reaction Mo(C6H6)2* → Mo(cyclo[CCHCHCHCHCH])(C6H6)* + H* on Si-terminated tetragonal MoSi2(112) precovered with 4.8 H per nm², slab area 1.65 × 10⁻¹⁴ cm² per cell by RPBE//rev-vdW-DF2 (remark: the surface itself rearranges) => forward activation barrier from the adsorbed reactant 1.90 eV
SiH3N(CH3)2* dissociation into SiH2N(CH3)2* and H* on Si-terminated NiSi2(111) with 15.6 preadsorbed Ni atoms per nm², slab area 1.15 × 10⁻¹⁴ cm² per cell by r2SCAN+rVV10//rev-vdW-DF2 (remark: the same calculation in rev-vdW-DF2 missed its lab check on clean surfaces' barriers) => forward activation barrier from the adsorbed reactant 0.48 eV, TS energy vs. gas-phase reactant -2.31 eV
CCCC(CF2)O* → CCCC(CF)O* + F* step on a θ-CuAl2(101) slab with mixed Al/Cu termination by RPBE//rev-vdW-DF2 (remark: the surface itself rearranges) => forward activation barrier from the adsorbed reactant 0.68 eV
the reaction SiHF2* → SiHF* + F* on Si-terminated Mo5Si3(110) by optB88-vdW//rev-vdW-DF2 (remark: the same calculation in rev-vdW-DF2 missed its lab check) => forward activation barrier from the adsorbed reactant 1.08 eV